Simulation summary

RS-DDH run on magnesium metasilicate post-perovskite, under uniaxial strain of -1% in the [010] direction finished: calculated band gap = 8.4 eV [experiment: unstrained MgSiO3 (enstatite, Pbca): band gap = 8.8 eV (300 K, normal-incidence specular reflectance)]
HSE06 run on TiMoGeC3 in P3m1, in the unit cell of TiMoSiC3 finished: calculated band gap = 0.0 eV